Calculated properties

[r2SCAN+rVV10//rev-vdW-DF2] Ir(CH₂CCH₂)(CO)₃* dissociation into Ir(CO)₃* and CH₂CCH₂* on Ir(111) with 6.2 preadsorbed CH₃C per nm², periodic surface cell of 1.61 square nanometres (remark: the same calculation in rev-vdW-DF2 missed its lab check on clean surfaces' barriers; the clean surface's cell may differ in width): ΔΔE_TS (covered − clean, each vs. gas phase) = 1.43 eV
[PBEsol on r2SCAN geometries] interstitially incorporated Co in amorphous Si₄O₅N₂, charge q = +3, E_F − E_VBM = E_g/2, mean of the per-cell minimum-energy sites (remark: not checked against measurements; a learned potential made the glass; charge or spin leaves the guest in some cells; an electronic state is unsure): solution energy with respect to elemental bulk Co = 7.44 eV, dissolution energy with respect to a free Co atom = 1.62 eV
[BEEF-vdW on rescaled rev-vdW-DF2 geometries] migration of the S atom deeper into Ru at its (0001) surface, areal density 1.7 S nm⁻², inward hop from the lowest-energy on-surface site to the lowest-energy site between 2.15 and 4.3 Å deep (remark: not checked against measurements; the saddle leads to a state with a displaced host atom): overall ΔE‡ (no ZPE correction) = 6.45 eV
[r2SCAN+rVV10] β-Si₃N₄(0001) with NH₂ and NH coverages of 6.0 and 6.0 nm⁻², band of the symmetric C-H stretch of CH3 bonded to C (6 modes per cell) at the reacting site after the step N-H* + Mo(NtBu)2(NMe2)2 → N-Mo(NtBu)2(NMe2)* + HNMe2, slab model with a cell area of 1.5 nm² (remark: the product may have lower forms): mean bond length ⟨r⟩ of the stretching bonds = 1.094 angstrom, Cartesian interatomic force constant along the bond = 29.7 eV/Å²
[r2SCAN+rVV10] hydrogenated amorphous silicon carbon nitride (SiCN:H) with 21 at.% H (model composition Si₄₆N₃₂C₂₆H₂₈), reaction Si-H + H2 → Si-H + H2 of one molecule with one Si-H bond, at one 1.49 Å bond picked for a low transition state, with the attacked Si bonded to 1 H, 1 N and 2 C, and the leaving H to 1 Si, in the product (remark: the glass is a bond-switching model): attacked-Si Bader charge = 2.63 e, Bader charge of the molecule's attacking hydrogen = -0.67 e
[DFT-r2SCAN] InAlP₂, P-4m2 phase, with 6.25% of P replaced by C (1.4 × 10^21 cm^-3), ordered alloy, periodic array of neutral dopants, at the undoped r2SCAN lattice, site symmetry mm2 (remark: not checked against measurements): avg. NN bond length at the C atom = 2.127 angstrom, shortest C nearest-neighbor distance = 2.012 angstrom, maximum C–ligand bond length = 2.242 angstrom, magnitude of the C off-centring from the lattice site = 0.04 angstrom, mean bond distance between the atom to be replaced and its first neighbours in the perfect host crystal = 2.463 angstrom
[rev-vdW-DF2] Pt(MeCp)Me3 adsorbed on bare Al (111), coverage 0.91 per nm², reacted: split into PtC3H9 (on Al) and C6H7 (on Al), 5 Pt-C bonds opened (remark: the same calculation in r2SCAN+rVV10 missed its lab check; other products may be lower): reactive chemisorption energy, gas-phase reference (negative = exothermic) = -2.17 eV
[PBEsol ΔSCF on r2SCAN+rVV10 geometries] hydroxyl-terminated hexagonal La₂O₃(0001) with a surface OH density of 10.0 nm⁻², surface O atom (bonded to O and 3 La; 2.7 Å below the adsorbate-free surface's top heavy atom) beside reacted F2 (split into 2 × F (on La)), adsorption density 0.83 nm⁻² (remark: its lab check passed, but had no case like this; one of several forms of this termination; the surface is metastable, as it has a lower form; other products may be lower; a little less sure, as it converged slowly): O 1s binding energy (referenced to the vacuum level of the adsorbate-free surface, calibrated to one measured line) = 535.20 eV
[r2SCAN on HSE06 geometries] 4H-SiC (P6₃mc), carbon-on-silicon antisite defect next to a nitrogen-for-carbon substitution, 4H polytype, charge 0, spin 1/2, on the hexagonal site of C and the quasi-cubic site of Si, about Cs symmetry, nucleus: Si with 4 C at 1.88 to 1.94 Å, 3.05 Å from the atom with the most spin, mean of 2 alike: integrated spin magnetization in the atom's Voronoi volume = 0.016 electrons
[rev-vdW-DF2] 3-atom Co cluster on CH₃-terminated Si(111), with one CH₃ per top-layer Si atom, most stable configuration found, no reaction with the surface (remark: the same calculation in r2SCAN+rVV10 missed its lab check; may include a change of the surface itself; an atom lies within the surface; the lowest form lies wholly beneath the top layer; the flat form isn't level): energy released per atom when isolated adatoms aggregate into the cluster (positive if exothermic) = 0.55 eV, adatom detachment energy (one atom, final state an isolated adatom) = 1.19 eV, formation energy per atom relative to the bulk metal = 1.01 eV, average energy per atom needed to remove all atoms of the cluster from the surface to vacuum as free atoms = 4.16 eV
[HSE06 on r2SCAN geometries] indium gallium oxide (amorphous, 1 In per 5 Ga), Ga atom (neighbours O at 1.84, 1.93, 1.96 and 1.98 Å; H at 1.71 Å; nearest metal Ga at 2.66 Å; 1.71 Å from the defect) at interstitial H (charge -1; as H on metal; nearest metals Ga at 1.7 Å, Ga at 1.8 Å, Ga at 2.7 Å, Ga at 3.2 Å and Ga at 3.2 Å) (remark: such values missed their lab check; a learned potential made the glass; usually not the lowest form at this charge): NQCC C_Q for Ga-71 = -26.0 MHz, asymmetry η_Q of the quadrupole coupling tensor = 0.88
[rev-vdW-DF2 on r2SCAN+rVV10 geometries] amorphous HfAl2O5, reaction Hf-O + NH3 → Hf-NH2 + H-O of one molecule with one Hf-O bond, at one 2 Å bond picked as typical, with the attacked Hf bonded to 7 O, and the leaving O to 1 Al and 2 Hf at angles of 103° and 121° to the bond (remark: not checked against measurements; a learned potential made the glass; the search is unsure in glasses with a metal): energy of the molecular precursor state relative to the gas-phase molecule plus the empty glass = 0.85 eV
[r2SCAN-D4//ωB97X-D3(BJ)] entrance complex for the WOF₃ + SiCl₃F abstraction channel of the gas-phase WOF₄ + SiCl₃ reaction, spin multiplicity 2 (remark: not checked against measurements; strong spin-orbit coupling is left out): H − H(separated reactants) at 298 K = -22.7 kJ mol⁻¹
[r2SCAN with semicore states] amorphous mixed oxide of indium, gallium and zinc in the atomic proportions 3:2:1, Zn atom (bonded to 5 O at 1.98 to 2.22 Å), undefected host, quenched structure no. 6 (remark: such values missed their lab check; a learned potential made the glass): zinc-67 quadrupolar coupling C_Q = -8.3 MHz
[HSE06 on r2SCAN geometries] gallium zinc oxide (amorphous, 2 Ga per 1 Zn), O atom (bonded to 2 Ga and 1 Zn; 3.64 Å from the defect) at an O vacancy (charge +2; the missing O was bonded to 2 Ga and 1 Zn; nearest metals Ga at 2.0 Å, Ga at 2.4 Å, Zn at 2.9 Å, Ga at 3.0 Å and Zn at 3.7 Å) (remark: such values missed their lab check; a learned potential made the glass; includes a lasting rearrangement of the glass): ¹⁷O QCC (C_Q) = 3.33 MHz
[DFT-r2SCAN] NiAl (Pm-3m), cleavage through a sheet of Al on Ni sites in the (110) plane, 2.16 Al per nm² or 1 per 4 primitive cells of the plane, neutral cell, cut between atomic planes 2.02 Å apart, with Ni and Al outermost on both sides, with Al on the relaxed surface after cleaving: work function φ (of the face with Al) = 4.64 eV
[PBE0-D3(BJ) on r2SCAN+rVV10 geometries] non-crystalline Y₂Si₂O₇, one Ar atom, at one cell's bottleneck, in a ring of 2 Y, 3 Si and 5 O atoms, centred 1.6 Å from the nearest atom of the undisturbed glass, closest contact Ar to O 2.55 Å (remark: not checked against measurements; a learned potential made the glass; bonds of the glass change; a lower path may be missing): activation energy for permeation, from the gas phase to the top of the easiest path through the glass = 3.12 eV, energy barrier for diffusion along the easiest path through the glass (highest point minus lowest-energy site) = 2.60 eV
[transition-state theory on r2SCAN+rVV10] hydroxylated monoclinic ZrO₂(-111) with 4.5 bridging OH/nm², reaction O-Zr(C5H5)(NMe2)2* → O-ZrH(C5H5)(NMe2)* + MeN=CH2 (β-hydride elimination; following O-H* + ZrCp(NMe2)3 → O-Zr(C5H5)(NMe2)2* + HNMe2; the grafted Zr is bonded to two O of the surface), 1.33 nm² simulation cell (remark: not checked against measurements; a lower path may exist; the saddle may be that of another motion): lg(k/s⁻¹) at 100 °C = -15.9, lg(k/s⁻¹) at 200 °C = -9.6, lg(k/s⁻¹) at 300 °C = -5.6, lg(k/s⁻¹) at 400 °C = -2.7
[TASK] an O vacancy with added 2 F near the interface of monoclinic HfO2(001) on amorphous SiO2, 1.5 Å into the monoclinic HfO2 from interface 1 (remark: one site in one model; the same calculation in HSE06 missed its lab check): thermodynamic transition level ε(0/-1) referenced to the valence band maximum of monoclinic HfO₂ = 5.29 eV
[DFT-r2SCAN] gallium zinc oxide (amorphous, 1 Ga per 1 Zn), 19 non-hydroxyl O atoms (those within 4 Å of the defect) at an O vacancy holding two H (charge +2; as one H on metal and a hydroxyl; the missing O was bonded to 2 Ga and 1 Zn; nearest metals Zn at 1.7 Å, Ga at 1.8 Å, Ga at 3.0 Å, Ga at 3.1 Å and Ga at 3.6 Å) (remark: not checked against measurements; a learned potential made the glass; includes a lasting rearrangement of the glass; without the cell's charged background, about 0.2 eV higher per unit of positive charge): initial-state contribution to the mean oxygen 1s binding-energy shift from the same atoms in the absence of the defect = 0.25 eV
[r2SCAN+rVV10//rev-vdW-DF2] the reaction SiH4* + I* → SiH3* + HI* on Si-terminated Mo3Si(110) precovered with 5.9 I per nm², 1.35 nm² cell (remark: the same calculation in rev-vdW-DF2 missed its lab check on clean surfaces' barriers; an adsorbed state may be short-lived): reverse reaction barrier with respect to separately adsorbed products = 0.85 eV
[G0W0@ωB97X-D3(BJ)//ωB97X-D3(BJ)] gaseous BCl3(NHMe2), name: trichloro(dimethylamine)boron (remark: not checked against measurements): ionization energy of occupied level 14, counted from the highest, degenerate levels grouped = 23.0 eV, ionization energy of occupied level 15, counted from the highest, degenerate levels grouped = 24.3 eV, ionization energy of occupied level 16, counted from the highest, degenerate levels grouped = 24.4 eV, ionization energy of occupied level 17, counted from the highest, degenerate levels grouped = 24.4 eV, ionization energy of occupied level 18, counted from the highest, degenerate levels grouped = 25.5 eV, ionization energy of occupied level 19, counted from the highest, degenerate levels grouped = 30.9 eV
[G0W0@ωB97X-D3(BJ)//ωB97X-D3(BJ)] gaseous Al(nBu)Cl2, name: butyldichloroaluminium (remark: not checked against measurements): ionization energy of occupied level 2, counted from the highest, degenerate levels grouped = 11.7 eV, ionization energy of occupied level 3, counted from the highest, degenerate levels grouped = 11.9 eV, ionization energy of occupied level 4, counted from the highest, degenerate levels grouped = 12.3 eV, ionization energy of occupied level 5, counted from the highest, degenerate levels grouped = 12.5 eV, ionization energy of occupied level 6, counted from the highest, degenerate levels grouped = 13.0 eV, ionization energy of occupied level 7, counted from the highest, degenerate levels grouped = 13.2 eV
[RPBE] 2H-MoS₂, carbon-for-sulfur substitution next to a tungsten-for-molybdenum substitution, 2H polytype, at the measured lattice, charge -1, Cs symmetry, local vibrational mode: the 2nd highest of 3: harmonic frequency = 577 cm⁻¹
[DFT-r2SCAN] Ru2Al3 (I4/mmm), Ar trapped at a vacancy of Ru, Ar next to 9 Al and 5 Ru (remark: rough, from a coarse k-mesh): relaxation volume = 15.5 Å3
[r2SCAN+rVV10 on rev-vdW-DF2 geometries] bare m-HfO₂(001) surface, ordered monolayer of the phosphonic acid C6H2F5O3P (R-PO(OH)2 → RPO3H* + H*, R = pentafluorophenyl, H* on a surface anion) (remark: not checked against measurements; the surface may rebuild to a lower form; a small difference, which magnifies errors; at one density or more, protons moved, so the layer isn't quite the equation's product; at one density or more, includes a rearrangement of the surface; at one density or more, the reference surface relaxed to a lower form): ΔE_rxn per additional molecule for a coverage change from 1.90 to 2.53 nm⁻² (exothermic if negative) = -3.8 eV
[DFT-HSE06] a-InGaZnO₄ (cooled at 270 K/ps) with interstitial O, where, in charge state 0, a peroxide bond joins an O lying 1.94 and 1.98 Å from two Zn atoms to an O lying 1.93 Å from Zn and 2.15 Å from In (remark: a learned potential made the glass; not checked against measurements, and a related check on crystals missed; a single hole may be bound too weakly; one site in one model; includes a lasting rearrangement of the glass): (2-/-) level's depth below the conduction band minimum = 1.04 eV, (2-/-) level relative to the valence band maximum = 1.33 eV
[ωB97X-D3(BJ)] the transition state of the gas-phase silylation Mo(CH2CHCH2)4 + Si2H6 → Mo(CH2CHCH2)3(SiH3) + SiH3CH2CHCH2, singlet path: length of the developing silicon–carbon bond = 2.13 angstrom, Mayer bond order between the bond-forming Si and C atoms = 0.58
[DFT-PBEsol] polar orthorhombic ZrO₂ (space group 29) with cation-site Er at 6.25% and compensating O vacancies on 1.56% of the O sublattice, (001) film, -2% biaxial strain, Zr₃₀Er₂O₆₃ SQS cell, homogeneous polarization switching with polar and spacer layers interchanged (remark: not checked against measurements): ferroelectric switching barrier = 34.8 meV per formula unit, reaction energy of polarization switching, E_final − E_initial, without dopant rearrangement = 20.8 meV per formula unit, ½ΔP on switching, c-axis component = 53.9 μC cm⁻²
[DFT-PBEsol] AlN(10-10), with one NH2 on each top Al and one H on each top N, band of the antisymmetric Hf-N stretch of NH2 bonded to Hf (2 modes per cell) at the reacting site before the step N-H* + N-Hf(NH2)3* → (N)2Hf(NH2)2* + NH3 (earlier: HfCl4 binds at N-H and loses Cl as HCl, then NH3 replaces the grafted group's Cl with NH2, releasing HCl (three times)), 0.9 nm² cell (remark: another conformer than in r2SCAN+rVV10): mean bond length ⟨r⟩ of the stretching bonds = 2.069 angstrom
[r2SCAN with semicore states] amorphous In-Ga oxide (In:Ga = 2:1), O atom (bonded to 3 In at 2.10 to 2.19 Å), defect-free, quenched sample 4 (remark: such values missed their lab check; a learned potential made the glass): ¹⁷O QCC (C_Q) = 4.62 MHz
[DFT-HSE06] diamond-cubic Ge, antimony–vacancy pair (E center), at the measured lattice, charge 0, spin 1/2, about Cs symmetry, nucleus: Ge with 4 Ge at 2.45 to 2.49 Å, 5.98 Å from the atom with the most spin, mean of 2 alike (remark: the isotropic part lacks core polarization): isotropic ⁷³Ge hyperfine constant = -13.4 MHz, b(⁷³Ge) (hyperfine tensor with A∥ = a + 2b) = -1.02 MHz